Computed values

With PBEsol (partly with r²SCAN force constants) + T-matrix and Boltzmann transport, we obtain for a manganese-on-gallium substitution in corundum-type Ga2O3 (charge +1, 3 unpaired electrons, no free-carrier scattering, 1e20 defects/cm³, averaged over directions) (remark: the same calculation in r2SCAN missed its lab check on dopants that give free carriers; leaves out scattering by the defect's spin or reorientation) a lattice thermal conductivity at 300 K (with only the defect's mass change) of 15.2 W/(m K). Calculations on Y on Al's site next to Y on Al's site in wurtzite AlN (P63mc) (charge -1, spin 1/2, about Cs symmetry, nucleus: Al with 4 N at 1.85 to 1.90 Å, 3.18 Å from the atom with the most spin, mean of 2 alike) with DD-PBE0 on HSE06 geometries (remark: rough, as it's sensitive to the k-mesh; the isotropic part lacks core polarization) yield an isotropic ²⁷Al hyperfine coupling a of 20.7 MHz and an axial ²⁷Al hyperfine coupling b (A∥ = a + 2b) of 0.68 MHz. With transition-state theory on rev-vdW-DF2//r²SCAN+rVV10, we obtain for the reaction O-Hf(NEtMe)3* + H2O → O-Hf(NEtMe)2(OH)* + HNEtMe (co-reactant's ligand exchange; following O-H* + Hf(NEtMe)4 → O-Hf(NEtMe)3* + HNEtMe; the grafted Hf is bonded to two O of the surface) on amorphous InGaZnO4 surface bearing 6.9 OH groups per nm² (1.16 nm² cell) (remark: r2SCAN+rVV10 missed its lab check on barriers; one patch of a glass that a learned potential made; the reference surface relaxed to a lower form) a log10 of the rate of crossing the barrier in s⁻¹ (from the gas at 1 Torr, per free site, 200 °C) of 4.9, a log10 of the rate of crossing the barrier in s⁻¹ (from the gas at 1 Torr, per free site, 300 °C) of 4.5, a log10 of the rate of crossing the barrier in s⁻¹ (from the gas at 1 Torr, per free site, 400 °C) of 4.2, a log10 of the rate constant of crossing the barrier in s⁻¹ (from the adsorbed state, 100 °C) of 5.5, a log10 of the rate constant of crossing the barrier in s⁻¹ (from the adsorbed state, 200 °C) of 7.1 and a log10 of the rate constant of crossing the barrier in s⁻¹ (from the adsorbed state, 300 °C) of 8.1. Calculations on Si diffusion along the Σ7 (321)[-111] symmetric tilt grain boundary in bcc W with PBEsol (remark: the same calculation in r2SCAN missed its lab check) yield an energy of the substitutional Si above the most stable state of Si there of 0.00 eV, an energy of the pair of substitutional Si and a vacancy on W sites above the most stable state of Si there of 1.69 eV and an energy of the Si interstitial or interstitialcy above the most stable state of Si there of 0.49 eV. With RPBE//r²SCAN+rVV10, we obtain for the reaction PHC(CH3)3* → PH* + H* + CH2C(CH3)2(g) (β-hydride elimination; the group's β H atom goes to a surface P atom that is bonded to its site) at two bonded surface atoms (Ga-PHC(CH3)3 and P-H) on otherwise clean (110)-oriented GaP surface (1.25 nm² cell) (remark: not checked against measurements) a reaction energy (to the separated products) of 1.02 eV, a reaction energy (to the adsorbed products, before desorption) of 1.28 eV and a desorption energy of the gaseous product of -0.26 eV. Calculations on a 2-atom Ta nanocluster on a single-layer 1T-PtSe2 nanosheet (lowest form found, including any reaction with the surface) with rev-vdW-DF2 (remark: the same calculation in r2SCAN+rVV10 missed its lab check; an atom lies within the surface; it reacts with the surface, and a lower structure may well be missing) yield a binding energy per atom against isolated adatoms (positive if bound) of 0.43 eV. With rev-vdW-DF2//r²SCAN+rVV10, we obtain for the etch step CHF3(g) → CF2 (on 1 C and 1 Si) + F (on 1 Si) + H (on 1 C) (CHF3 breaking its C-F bond) on bare (11-20) face of 4H-SiC (1.07 nm² cell) (remark: not checked against measurements; other bonds change too) an activation barrier (from the adsorbed state) of 0.18 eV, a transition-state energy (relative to the separated reactants) of -0.17 eV, a reverse barrier of 2.84 eV and an overall barrier (largest rise from any state to a later one) of 0.18 eV. Calculations on the ligand transfer F* + B(CH3)3 → CH3* + BF(CH3)2, which hands CH3 to a top Zr atom (originally bonded to 5 F and 3 O) on fluorine-terminated m-ZrO2(-111) with a F surface density of 18.0 nm⁻² (1.33 nm² cell) with HSE06-D3(BJ)//r²SCAN+rVV10 (remark: not checked against measurements; the starting site has a lower form; the surface is metastable, as it has a lower form) yield an adsorption energy before reaction (negative if bound) of -0.46 eV, a reaction energy (from the separated reactants to the separated products) of 0.63 eV, a reaction energy (from the separated reactants to the adsorbed products, before desorption) of 0.50 eV and a desorption energy of the gaseous product of 0.13 eV. With HSE06, we obtain for V_Si near the SiO2/Si0.5Ge0.5(001) interface (Si0.5Ge0.5 pseudomorphic to Si) (4.9 Å into the Si0.5Ge0.5 from interface 1, at a site bonded to 2 Ge + 2 Si) (remark: one site in one model; a nearby site is lower; a lower state of another sort isn't counted; a broken-symmetry spin state; this method missed its lab check) a transition level above valence band of Si0.5Ge0.5 (0/-1) of 0.08 eV, a transition level below conduction band of Si0.5Ge0.5 (0/-1) of 0.66 eV, a transition level above valence band of amorphous SiO2 (0/-1) of 4.05 eV and a transition level below conduction band of amorphous SiO2 (0/-1) of 3.42 eV. Calculations on gaseous GeMe2(dmp) (name: (3-dimethylaminopropyl)dimethylgermanium) with ωB97M-V//ωB97X-D3(BJ) (remark: not checked against measurements) yield an adiabatic ionization energy of 4.04 eV. Calculations on Mg on In's site in bixbyite In2O3 (Ia-3) (on the 24d site with 6 O neighbours at a mean 2.19 Å) with DD-RSH-CAM yield a distance from the Mg atom to its nearest neighbour, O (charge +2) of 2.05 Å, a displacement of the Mg atom from the lattice site (charge +2) of 0.22 Å, a distance from the Mg atom to its nearest neighbour, O (charge +1) of 2.07 Å and a displacement of the Mg atom from the lattice site (charge +1) of 0.22 Å. With RPBE//r²SCAN+rVV10, we obtain for the ligand transfer F* + TiCl4 → Cl* + TiFCl3, which hands Cl to a top Hf atom (originally bonded to 5 F and 3 O; already with 2 Cl in place of as many F; already 2.8 Å from its original site) on fluorine-terminated m-HfO2(-111) with a F surface density of 18.3 nm⁻² (1.31 nm² cell) (remark: r2SCAN+rVV10 missed its lab check on barriers; a higher saddle may lie on the way; a ligand has nearly transferred in the adsorbed state; a lower path may exist; a more strongly bound state lies off this path; includes a rearrangement after desorption; the barrier may be largely the molecule's release from another site; the starting surface has a lower form; the surface is metastable, as it has a lower form) an overall barrier (largest rise from any state to a later one, desorption included) of 2.27 eV. Calculations on a single Ti atom inserted into an amorphous SiN:H network with 20 at.% H (charge +2, mean over cells' lowest sites) with r2SCAN (remark: this method missed its lab check; the glass is a bond-switching model) yield a distance from Ti to its nearest atom of 1.86 Å. Calculations on the Ru impurity on the (111) surface of cubic Ir (Fm-3m, No. 225) (unreconstructed, with the B step (close-packed, with a triangular microfacet), on the vicinal (332) surface with terraces 12.5 Å wide, one Ru per 8.1 Å of step, with Ru as an adatom on the terrace, in an hcp hollow) with PBEsol (remark: converged only to about 0.04 eV) yield a change in the work function from the clean surface's of -0.56 eV. Calculations on a shorted capacitor of wurtzite Al0.67Sc0.33N (0001) between Ti-ended TiN(111) electrodes (8 cation planes thick, ordered alloy with zigzag chains of the rarer cation, rock-salt TiN strained to fit the film, abrupt single-domain model, with Hf in place of all the outermost cations at its top interface, polarized toward the top interface) with r²SCAN+rVV10 (remark: the same calculation in HSE06 missed its lab check; the electrode is strained by up to 5.6%) yield an electron barrier (interface that the polarization points away from) of 0.51 eV, an electron barrier (interface that the polarization points toward) of 0.91 eV, a hole barrier (interface that the polarization points away from) of 2.74 eV and a hole barrier (interface that the polarization points toward) of 2.34 eV. With r2SCAN, we obtain for hexagonal Zr (P63/mmc, No. 194) (in shear on (0001) along [2-1-10], other stresses relaxed) a strain normal to the plane (at 17.5% shear strain) of 0.3 %, a strain normal to the plane (at 19.2% shear strain) of 0.3 % and a strain normal to the plane (at 21% shear strain) of 0.3 %.